Computed values

We ran transition-state theory with Eckart tunneling on ωB97M-V//ωB97X-D3(BJ) on the gas-phase oxidative addition Rh(acac)(CO) + H2S → RhH(acac)(SH)(CO) (acac: acetylacetonate) (remark: this method missed its lab check on rates; in ωB97M-V at 300 °C it's limited by collisions, so only an upper bound; overstated, as the saddle lies below the reactants; may be far slower at low pressure) and found that its log₁₀ of the rate coefficient in cm³ molecule⁻¹ s⁻¹ at 100 °C in the high-pressure limit is -9.4, its log₁₀ of the rate coefficient in cm³ molecule⁻¹ s⁻¹ at 200 °C in the high-pressure limit is -9.3, its log₁₀ of the rate coefficient in cm³ molecule⁻¹ s⁻¹ at 300 °C in the high-pressure limit is -9.3 and its log₁₀ of the rate coefficient in cm³ molecule⁻¹ s⁻¹ at 400 °C in the high-pressure limit is -9.3.
We ran transition-state theory with Eckart tunneling on r²SCAN-D4//ωB97X-D3(BJ) on the gas-phase silylation Ir(cod)Cp + SiH4 → Ir(SiH3)(cod) + CpH (cod: 1,5-cyclooctadiene) (remark: not checked against measurements; in ωB97M-V at 300 °C it's limited by the products' separation, so only an upper bound; a lower saddle may exist) and found that its log₁₀ of the rate coefficient in cm³ molecule⁻¹ s⁻¹ at 100 °C in the high-pressure limit is -32.7, its log₁₀ of the rate coefficient in cm³ molecule⁻¹ s⁻¹ at 200 °C in the high-pressure limit is -27.2, its log₁₀ of the rate coefficient in cm³ molecule⁻¹ s⁻¹ at 300 °C in the high-pressure limit is -23.9 and its log₁₀ of the rate coefficient in cm³ molecule⁻¹ s⁻¹ at 400 °C in the high-pressure limit is -22.2.
We ran transition-state theory with Eckart tunneling on CCSD(T)//ωB97X-D3(BJ) on the gas-phase proton-transfer reaction WCl5 + H2O2 → W(OOH)Cl4 + HCl (remark: the same calculation in ωB97M-V missed its lab check on rates; strong spin-orbit coupling is left out; its basis overbinds saddles with such heavy atoms, so the barrier is probably too low) and found that its log₁₀ of the rate coefficient in cm³ molecule⁻¹ s⁻¹ at 100 °C in the high-pressure limit is -15.9, its log₁₀ of the rate coefficient in cm³ molecule⁻¹ s⁻¹ at 200 °C in the high-pressure limit is -15.5, its log₁₀ of the rate coefficient in cm³ molecule⁻¹ s⁻¹ at 300 °C in the high-pressure limit is -15.2 and its log₁₀ of the rate coefficient in cm³ molecule⁻¹ s⁻¹ at 400 °C in the high-pressure limit is -15.0.
We ran transition-state theory with Eckart tunneling on PBE0-D3(BJ)//ωB97X-D3(BJ) on the gas-phase ligand exchange Ir(acac)(cod) + AlI3 → Ir(cod)I + Al(acac)I2 (acac: acetylacetonate, cod: 1,5-cyclooctadiene) (remark: not checked against measurements; overstated, as the saddle lies below the reactants; the pair may be trapped as a complex) and found that its log₁₀ of the rate coefficient in cm³ molecule⁻¹ s⁻¹ at 100 °C in the high-pressure limit is -9.8, its log₁₀ of the rate coefficient in cm³ molecule⁻¹ s⁻¹ at 200 °C in the high-pressure limit is -9.9, its log₁₀ of the rate coefficient in cm³ molecule⁻¹ s⁻¹ at 300 °C in the high-pressure limit is -10.6 and its log₁₀ of the rate coefficient in cm³ molecule⁻¹ s⁻¹ at 400 °C in the high-pressure limit is -11.5.
We ran transition-state theory with Eckart tunneling on PBE0-D3(BJ)//ωB97X-D3(BJ) on the gas-phase proton-transfer reaction SiH3N(CH3)2 + HBr → SiH2BrN(CH3)2 + H2 (remark: the same calculation in ωB97M-V missed its lab check on rates) and found that its log₁₀ of the rate coefficient in cm³ molecule⁻¹ s⁻¹ at 100 °C in the high-pressure limit is -25.9, its log₁₀ of the rate coefficient in cm³ molecule⁻¹ s⁻¹ at 200 °C in the high-pressure limit is -23.3, its log₁₀ of the rate coefficient in cm³ molecule⁻¹ s⁻¹ at 300 °C in the high-pressure limit is -21.5 and its log₁₀ of the rate coefficient in cm³ molecule⁻¹ s⁻¹ at 400 °C in the high-pressure limit is -20.3.
When the gas-phase ligand exchange MoBr4 + SiH2I2 → MoBr3I + SiH2BrI is calculated with transition-state theory with Eckart tunneling on PBE0-D3(BJ)//ωB97X-D3(BJ) (remark: not checked against measurements), the log₁₀ of the rate coefficient in cm³ molecule⁻¹ s⁻¹ at 100 °C in the high-pressure limit is -23.0, the log₁₀ of the rate coefficient in cm³ molecule⁻¹ s⁻¹ at 200 °C in the high-pressure limit is -21.3, the log₁₀ of the rate coefficient in cm³ molecule⁻¹ s⁻¹ at 300 °C in the high-pressure limit is -20.2 and the log₁₀ of the rate coefficient in cm³ molecule⁻¹ s⁻¹ at 400 °C in the high-pressure limit is -19.4.
We ran transition-state theory with Eckart tunneling on PBE0-D3(BJ)//ωB97X-D3(BJ) on the gas-phase proton-transfer reaction SiH(CH3)2(OH) + H2O → SiH(CH3)(OH)2 + CH4 (remark: the same calculation in ωB97M-V missed its lab check on rates) and found that its log₁₀ of the rate coefficient in cm³ molecule⁻¹ s⁻¹ at 100 °C in the high-pressure limit is -35.9, its log₁₀ of the rate coefficient in cm³ molecule⁻¹ s⁻¹ at 200 °C in the high-pressure limit is -31.5, its log₁₀ of the rate coefficient in cm³ molecule⁻¹ s⁻¹ at 300 °C in the high-pressure limit is -28.6 and its log₁₀ of the rate coefficient in cm³ molecule⁻¹ s⁻¹ at 400 °C in the high-pressure limit is -26.5.
We ran transition-state theory with Eckart tunneling on r²SCAN-D4//ωB97X-D3(BJ) on the exchange reaction SiH(CH2CH3)(CH3)2(g) + Zn(C2H5)2(g) → SiH(CH2CH3)2(CH3)(g) + Zn(C2H5)(CH3)(g) (remark: not checked against measurements) and found that its log₁₀ of the rate coefficient in cm³ molecule⁻¹ s⁻¹ at 100 °C in the high-pressure limit is -41.8, its log₁₀ of the rate coefficient in cm³ molecule⁻¹ s⁻¹ at 200 °C in the high-pressure limit is -36.5, its log₁₀ of the rate coefficient in cm³ molecule⁻¹ s⁻¹ at 300 °C in the high-pressure limit is -33.1 and its log₁₀ of the rate coefficient in cm³ molecule⁻¹ s⁻¹ at 400 °C in the high-pressure limit is -30.7.
We ran transition-state theory with Eckart tunneling on PBE0-D3(BJ)//ωB97X-D3(BJ) (ωB97X-V for some structures) on the gas-phase reaction MoO2(acac)2 + SiH4 ⟶ Mo(SiH3O)(acac)2(OH), an addition (acac: acetylacetonate) (remark: not checked against measurements; needs a change of spin, so may be far slower; may be far slower at low pressure; a path in another spin may be far faster) and found that its log10 k_HPL (singlet pathway, T = 100 °C, k in cm³/molecule/s) is -29.1, its log10 k_HPL (singlet pathway, T = 200 °C, k in cm³/molecule/s) is -26.0, its log10 k_HPL (singlet pathway, T = 300 °C, k in cm³/molecule/s) is -23.8 and its log10 k_HPL (singlet pathway, T = 400 °C, k in cm³/molecule/s) is -22.3.
When the gas-phase conversion of SiF4 to SiHCl2SiF3 via silylation by SiH2Cl2 with release of HF is calculated with transition-state theory with Eckart tunneling on ωB97M-V//ωB97X-D3(BJ) (remark: not checked against measurements), the log₁₀ of the rate coefficient in cm³ molecule⁻¹ s⁻¹ at 100 °C in the high-pressure limit is -56.1, the log₁₀ of the rate coefficient in cm³ molecule⁻¹ s⁻¹ at 200 °C in the high-pressure limit is -47.2, the log₁₀ of the rate coefficient in cm³ molecule⁻¹ s⁻¹ at 300 °C in the high-pressure limit is -41.3 and the log₁₀ of the rate coefficient in cm³ molecule⁻¹ s⁻¹ at 400 °C in the high-pressure limit is -37.1.
We ran transition-state theory with Eckart tunneling on PBE0-D3(BJ)//ωB97X-D3(BJ) on the gas-phase proton-transfer reaction MoCl2I2 + HI → MoClI3 + HCl (remark: the same calculation in ωB97M-V missed its lab check on rates; part of the path wasn't followed, so the barrier may be higher) and found that its log₁₀ of the rate coefficient in cm³ molecule⁻¹ s⁻¹ at 100 °C in the high-pressure limit is -18.0, its log₁₀ of the rate coefficient in cm³ molecule⁻¹ s⁻¹ at 200 °C in the high-pressure limit is -17.0, its log₁₀ of the rate coefficient in cm³ molecule⁻¹ s⁻¹ at 300 °C in the high-pressure limit is -16.4 and its log₁₀ of the rate coefficient in cm³ molecule⁻¹ s⁻¹ at 400 °C in the high-pressure limit is -15.9.
We ran transition-state theory with Eckart tunneling on PBE0-D3(BJ)//ωB97X-D3(BJ) on the exchange reaction TiHI3(g) + SiH4(g) → TiH2I2(g) + SiH3I(g) (remark: not checked against measurements) and found that its log₁₀ of the rate coefficient in cm³ molecule⁻¹ s⁻¹ at 100 °C in the high-pressure limit is -24.4, its log₁₀ of the rate coefficient in cm³ molecule⁻¹ s⁻¹ at 200 °C in the high-pressure limit is -21.0, its log₁₀ of the rate coefficient in cm³ molecule⁻¹ s⁻¹ at 300 °C in the high-pressure limit is -19.4 and its log₁₀ of the rate coefficient in cm³ molecule⁻¹ s⁻¹ at 400 °C in the high-pressure limit is -18.5.
When the exchange reaction ZrF4(g) + SiH(CH3)3(g) → ZrHF3(g) + SiF(CH3)3(g) is calculated with transition-state theory with Eckart tunneling on PW6B95-D3(BJ)//ωB97X-D3(BJ) (remark: not checked against measurements), the log₁₀ of the rate coefficient in cm³ molecule⁻¹ s⁻¹ at 100 °C in the high-pressure limit is -25.1, the log₁₀ of the rate coefficient in cm³ molecule⁻¹ s⁻¹ at 200 °C in the high-pressure limit is -22.8, the log₁₀ of the rate coefficient in cm³ molecule⁻¹ s⁻¹ at 300 °C in the high-pressure limit is -21.3 and the log₁₀ of the rate coefficient in cm³ molecule⁻¹ s⁻¹ at 400 °C in the high-pressure limit is -20.3.
We ran transition-state theory with Eckart tunneling on PBE0-D3(BJ)//ωB97X-D3(BJ) on the gas-phase abstraction Ir(Me-amd)(CO)2 + O → Ir(CH3NC(CH3)NCH2)(CO)2 + OH (Me-amd: N,N'-dimethylacetamidinate) (remark: not checked against measurements; in ωB97M-V at 300 °C it's limited by collisions, so only an upper bound; overstated, as the saddle lies below the reactants; the pair may be trapped as a complex) and found that its log₁₀ of the rate coefficient in cm³ molecule⁻¹ s⁻¹ at 100 °C in the high-pressure limit is -9.2, its log₁₀ of the rate coefficient in cm³ molecule⁻¹ s⁻¹ at 200 °C in the high-pressure limit is -9.2, its log₁₀ of the rate coefficient in cm³ molecule⁻¹ s⁻¹ at 300 °C in the high-pressure limit is -9.2 and its log₁₀ of the rate coefficient in cm³ molecule⁻¹ s⁻¹ at 400 °C in the high-pressure limit is -9.2.
We ran transition-state theory with Eckart tunneling on CCSD(T)//ωB97X-D3(BJ) on the gas-phase silylation CoCl2 + SiH2Cl2 → Co(SiHCl2)Cl + HCl (remark: not checked against measurements; its basis overbinds saddles with such heavy atoms, so the barrier is probably too low) and found that its log₁₀ of the rate coefficient in cm³ molecule⁻¹ s⁻¹ at 100 °C in the high-pressure limit is -31.6, its log₁₀ of the rate coefficient in cm³ molecule⁻¹ s⁻¹ at 200 °C in the high-pressure limit is -27.6, its log₁₀ of the rate coefficient in cm³ molecule⁻¹ s⁻¹ at 300 °C in the high-pressure limit is -25.0 and its log₁₀ of the rate coefficient in cm³ molecule⁻¹ s⁻¹ at 400 °C in the high-pressure limit is -23.1.
When the gas-phase oxidative addition Pt(CH2CHCH2)2 + HCl → PtH(CH2CHCH2)2Cl is calculated with transition-state theory with Eckart tunneling on CCSD(T)//ωB97X-D3(BJ) (remark: the same calculation in ωB97M-V missed its lab check on rates; may be far slower at low pressure; its basis overbinds saddles with such heavy atoms, so the barrier is probably too low), the log₁₀ of the rate coefficient in cm³ molecule⁻¹ s⁻¹ at 100 °C in the high-pressure limit is -25.3, the log₁₀ of the rate coefficient in cm³ molecule⁻¹ s⁻¹ at 200 °C in the high-pressure limit is -22.7, the log₁₀ of the rate coefficient in cm³ molecule⁻¹ s⁻¹ at 300 °C in the high-pressure limit is -20.9 and the log₁₀ of the rate coefficient in cm³ molecule⁻¹ s⁻¹ at 400 °C in the high-pressure limit is -19.7.
We ran transition-state theory with Eckart tunneling on ωB97M-V//ωB97X-D3(BJ) on the gas-phase silylation ZrF4 + SiH2Cl2 → Zr(SiHCl2)F3 + HF (remark: not checked against measurements) and found that its log₁₀ of the rate coefficient in cm³ molecule⁻¹ s⁻¹ at 100 °C in the high-pressure limit is -42.5, its log₁₀ of the rate coefficient in cm³ molecule⁻¹ s⁻¹ at 200 °C in the high-pressure limit is -36.4, its log₁₀ of the rate coefficient in cm³ molecule⁻¹ s⁻¹ at 300 °C in the high-pressure limit is -32.5 and its log₁₀ of the rate coefficient in cm³ molecule⁻¹ s⁻¹ at 400 °C in the high-pressure limit is -29.7.
We ran transition-state theory with Eckart tunneling on r²SCAN-D4//ωB97X-D3(BJ) on the formation of Rh(N(CH3)2)Cl2 and SiH3Cl from RhCl3 and SiH3N(CH3)2 by gas-phase ligand exchange (remark: not checked against measurements; in ωB97M-V at 300 °C it's limited by collisions, so only an upper bound; a ground state's spin is unsure; part of the path wasn't followed, so the barrier may be higher; needs a change of spin, so may be far slower; overstated, as the saddle lies below the reactants) and found that its log10 k_HPL (singlet pathway, T = 100 °C, k in cm³/molecule/s) is -9.5, its log10 k_HPL (singlet pathway, T = 200 °C, k in cm³/molecule/s) is -9.5, its log10 k_HPL (singlet pathway, T = 300 °C, k in cm³/molecule/s) is -9.4 and its log10 k_HPL (singlet pathway, T = 400 °C, k in cm³/molecule/s) is -9.4.
When the gas-phase proton-transfer reaction BBr2F + HF → BBrF2 + HBr is calculated with transition-state theory with Eckart tunneling on PW6B95-D3(BJ)//ωB97X-D3(BJ) (remark: the same calculation in ωB97M-V missed its lab check on rates), the log₁₀ of the rate coefficient in cm³ molecule⁻¹ s⁻¹ at 100 °C in the high-pressure limit is -19.4, the log₁₀ of the rate coefficient in cm³ molecule⁻¹ s⁻¹ at 200 °C in the high-pressure limit is -18.1, the log₁₀ of the rate coefficient in cm³ molecule⁻¹ s⁻¹ at 300 °C in the high-pressure limit is -17.1 and the log₁₀ of the rate coefficient in cm³ molecule⁻¹ s⁻¹ at 400 °C in the high-pressure limit is -16.4.
We ran transition-state theory with Eckart tunneling on PW6B95-D3(BJ)//ωB97X-D3(BJ) on the gas-phase ligand exchange via proton transfer ZrF4 + HN(CH3)2 → Zr(N(CH3)2)F3 + HF (remark: the same calculation in ωB97M-V missed its lab check on rates) and found that its log₁₀ of the rate coefficient in cm³ molecule⁻¹ s⁻¹ at 100 °C in the high-pressure limit is -24.1, its log₁₀ of the rate coefficient in cm³ molecule⁻¹ s⁻¹ at 200 °C in the high-pressure limit is -21.7, its log₁₀ of the rate coefficient in cm³ molecule⁻¹ s⁻¹ at 300 °C in the high-pressure limit is -20.1 and its log₁₀ of the rate coefficient in cm³ molecule⁻¹ s⁻¹ at 400 °C in the high-pressure limit is -19.0.
When the gas-phase oxidative addition Mo(EtCp)2 + CH4 → MoH(EtCp)2(CH3) is calculated with transition-state theory with Eckart tunneling on PW6B95-D3(BJ)//ωB97X-D3(BJ) (remark: the same calculation in ωB97M-V missed its lab check on rates; needs a change of spin, so may be far slower; another path, which needs no crossing of spins, may set the rate; may be far slower at low pressure), the log10 k_HPL (singlet pathway, T = 100 °C, k in cm³/molecule/s) is -22.3, the log10 k_HPL (singlet pathway, T = 200 °C, k in cm³/molecule/s) is -20.7, the log10 k_HPL (singlet pathway, T = 300 °C, k in cm³/molecule/s) is -19.5 and the log10 k_HPL (singlet pathway, T = 400 °C, k in cm³/molecule/s) is -18.7.
When the gas-phase insertion SiH(CH3)3 + SiHCl → CH3SiH(CH3)SiHClCH3 is calculated with transition-state theory with Eckart tunneling on CCSD(T)//ωB97X-D3(BJ) (remark: the same calculation in ωB97M-V missed its lab check on rates; may be far slower at low pressure), the log₁₀ of the rate coefficient in cm³ molecule⁻¹ s⁻¹ at 100 °C in the high-pressure limit is -25.8, the log₁₀ of the rate coefficient in cm³ molecule⁻¹ s⁻¹ at 200 °C in the high-pressure limit is -23.5, the log₁₀ of the rate coefficient in cm³ molecule⁻¹ s⁻¹ at 300 °C in the high-pressure limit is -22.0 and the log₁₀ of the rate coefficient in cm³ molecule⁻¹ s⁻¹ at 400 °C in the high-pressure limit is -20.9.
When the gas-phase proton-transfer reaction B(CH3)3 + HI → BI(CH3)2 + CH4 is calculated with transition-state theory with Eckart tunneling on CCSD(T)//ωB97X-D3(BJ) (remark: the same calculation in ωB97M-V missed its lab check on rates; its basis overbinds saddles with such heavy atoms, so the barrier is probably too low), the log₁₀ of the rate coefficient in cm³ molecule⁻¹ s⁻¹ at 100 °C in the high-pressure limit is -23.3, the log₁₀ of the rate coefficient in cm³ molecule⁻¹ s⁻¹ at 200 °C in the high-pressure limit is -21.2, the log₁₀ of the rate coefficient in cm³ molecule⁻¹ s⁻¹ at 300 °C in the high-pressure limit is -19.8 and the log₁₀ of the rate coefficient in cm³ molecule⁻¹ s⁻¹ at 400 °C in the high-pressure limit is -18.7.
We ran transition-state theory with Eckart tunneling on PBE0-D3(BJ)//ωB97X-D3(BJ) on the exchange reaction Ti(CH3)Cl3(g) + SiH2Cl2(g) → TiHCl3(g) + SiHCl2CH3(g) (remark: not checked against measurements) and found that its log₁₀ of the rate coefficient in cm³ molecule⁻¹ s⁻¹ at 100 °C in the high-pressure limit is -29.0, its log₁₀ of the rate coefficient in cm³ molecule⁻¹ s⁻¹ at 200 °C in the high-pressure limit is -26.2, its log₁₀ of the rate coefficient in cm³ molecule⁻¹ s⁻¹ at 300 °C in the high-pressure limit is -24.4 and its log₁₀ of the rate coefficient in cm³ molecule⁻¹ s⁻¹ at 400 °C in the high-pressure limit is -23.1.
We ran transition-state theory with Eckart tunneling on PW6B95-D3(BJ)//ωB97X-D3(BJ) on the abstraction reaction RhH(CO)4 + NH2 → Rh(CO)4 + NH3 in the gas phase (remark: not checked against measurements; overstated, as the saddle lies below the reactants) and found that its log₁₀ of the rate coefficient in cm³ molecule⁻¹ s⁻¹ at 100 °C in the high-pressure limit is -12.1, its log₁₀ of the rate coefficient in cm³ molecule⁻¹ s⁻¹ at 200 °C in the high-pressure limit is -12.2, its log₁₀ of the rate coefficient in cm³ molecule⁻¹ s⁻¹ at 300 °C in the high-pressure limit is -12.2 and its log₁₀ of the rate coefficient in cm³ molecule⁻¹ s⁻¹ at 400 °C in the high-pressure limit is -12.2.
We ran transition-state theory with Eckart tunneling on r²SCAN-D4//ωB97X-D3(BJ) on the exchange reaction WBr5(g) + TiCl4(g) → WBr4Cl(g) + TiBrCl3(g) (remark: not checked against measurements; overstated, as the saddle lies below the reactants; strong spin-orbit coupling is left out) and found that its log₁₀ of the rate coefficient in cm³ molecule⁻¹ s⁻¹ at 100 °C in the high-pressure limit is -15.6, its log₁₀ of the rate coefficient in cm³ molecule⁻¹ s⁻¹ at 200 °C in the high-pressure limit is -15.7, its log₁₀ of the rate coefficient in cm³ molecule⁻¹ s⁻¹ at 300 °C in the high-pressure limit is -15.8 and its log₁₀ of the rate coefficient in cm³ molecule⁻¹ s⁻¹ at 400 °C in the high-pressure limit is -15.8.
We ran transition-state theory with Eckart tunneling on CCSD(T)//ωB97X-D3(BJ) on the gas-phase proton-transfer reaction WCl5I + HI → WCl4I2 + HCl (remark: the same calculation in ωB97M-V missed its lab check on rates; its basis overbinds saddles with such heavy atoms, so the barrier is probably too low) and found that its log₁₀ of the rate coefficient in cm³ molecule⁻¹ s⁻¹ at 100 °C in the high-pressure limit is -28.6, its log₁₀ of the rate coefficient in cm³ molecule⁻¹ s⁻¹ at 200 °C in the high-pressure limit is -25.3, its log₁₀ of the rate coefficient in cm³ molecule⁻¹ s⁻¹ at 300 °C in the high-pressure limit is -23.2 and its log₁₀ of the rate coefficient in cm³ molecule⁻¹ s⁻¹ at 400 °C in the high-pressure limit is -21.7.
When the gas-phase silylation SiH2I2 + SiH2Cl2 → SiH2ISiHCl2 + HI is calculated with transition-state theory with Eckart tunneling on PW6B95-D3(BJ)//ωB97X-D3(BJ) (remark: not checked against measurements), the log₁₀ of the rate coefficient in cm³ molecule⁻¹ s⁻¹ at 100 °C in the high-pressure limit is -42.2, the log₁₀ of the rate coefficient in cm³ molecule⁻¹ s⁻¹ at 200 °C in the high-pressure limit is -36.3, the log₁₀ of the rate coefficient in cm³ molecule⁻¹ s⁻¹ at 300 °C in the high-pressure limit is -32.5 and the log₁₀ of the rate coefficient in cm³ molecule⁻¹ s⁻¹ at 400 °C in the high-pressure limit is -29.7.
When the exchange reaction TaF5(g) + GeH4(g) → TaHF4(g) + GeH3F(g) is calculated with transition-state theory with Eckart tunneling on PW6B95-D3(BJ)//ωB97X-D3(BJ) (remark: not checked against measurements), the log₁₀ of the rate coefficient in cm³ molecule⁻¹ s⁻¹ at 100 °C in the high-pressure limit is -26.0, the log₁₀ of the rate coefficient in cm³ molecule⁻¹ s⁻¹ at 200 °C in the high-pressure limit is -23.2, the log₁₀ of the rate coefficient in cm³ molecule⁻¹ s⁻¹ at 300 °C in the high-pressure limit is -21.3 and the log₁₀ of the rate coefficient in cm³ molecule⁻¹ s⁻¹ at 400 °C in the high-pressure limit is -20.0.
When the gas-phase protolysis RuO(OH)2F2 + H2O → RuO(OH)3F + HF is calculated with transition-state theory with Eckart tunneling on CCSD(T)//ωB97X-D3(BJ) (remark: the same calculation in ωB97M-V missed its lab check on rates; its basis overbinds saddles with such heavy atoms, so the barrier is probably too low), the log₁₀ of the rate coefficient in cm³ molecule⁻¹ s⁻¹ at 100 °C in the high-pressure limit is -16.3, the log₁₀ of the rate coefficient in cm³ molecule⁻¹ s⁻¹ at 200 °C in the high-pressure limit is -15.8, the log₁₀ of the rate coefficient in cm³ molecule⁻¹ s⁻¹ at 300 °C in the high-pressure limit is -15.4 and the log₁₀ of the rate coefficient in cm³ molecule⁻¹ s⁻¹ at 400 °C in the high-pressure limit is -15.1.
We ran transition-state theory with Eckart tunneling on ωB97M-V//ωB97X-D3(BJ) on the gas-phase protolysis Cu(P(CH3)3)Cp + HI → Cu(P(CH3)3)I + CpH (remark: this method missed its lab check on rates) and found that its log₁₀ of the rate coefficient in cm³ molecule⁻¹ s⁻¹ at 100 °C in the high-pressure limit is -15.9, its log₁₀ of the rate coefficient in cm³ molecule⁻¹ s⁻¹ at 200 °C in the high-pressure limit is -15.5, its log₁₀ of the rate coefficient in cm³ molecule⁻¹ s⁻¹ at 300 °C in the high-pressure limit is -15.2 and its log₁₀ of the rate coefficient in cm³ molecule⁻¹ s⁻¹ at 400 °C in the high-pressure limit is -15.0.
We ran transition-state theory with Eckart tunneling on r²SCAN-D4//ωB97X-D3(BJ) on the gas-phase ligand exchange via proton transfer In(CH3)3 + (CH3)2NNH2 → In(CH3N(CH3)NH)(CH3)2 + CH4 (remark: the same calculation in ωB97M-V missed its lab check on rates) and found that its log₁₀ of the rate coefficient in cm³ molecule⁻¹ s⁻¹ at 100 °C in the high-pressure limit is -21.1, its log₁₀ of the rate coefficient in cm³ molecule⁻¹ s⁻¹ at 200 °C in the high-pressure limit is -20.0, its log₁₀ of the rate coefficient in cm³ molecule⁻¹ s⁻¹ at 300 °C in the high-pressure limit is -19.3 and its log₁₀ of the rate coefficient in cm³ molecule⁻¹ s⁻¹ at 400 °C in the high-pressure limit is -18.7.